Computed values

ScGaP2O8 (P-4)
functional: revPBE
mean atomic volume: 18.2 A^3/atom

orthorhombic ordered Mg₀.₇₅Zn₀.₂₅O (Cmmm, no. 65), under uniaxial strain of -2.4% in the [010] direction
functional: rigid-ion Morse (force field)
lowest zone-center optical phonon frequency (negative if imaginary): 159.2 1/cm

orthorhombic Mg₅Fe₂Ge₅ (Cmcm, no. 63)
functional: PBE
magnetic moment per atom: 0.29 μB per atom

trigonal TiMoN₂ (P3m1, no. 156), under biaxial strain of -4.5% in the (101̄0) plane, other dimensions fixed
functional: PET-MAD-S 1.6 (machine-learned potential)
E(ε) − E(0): 98.13 meV atom⁻¹
mean in-plane normal stress in the tension-positive convention: -38.96 GPa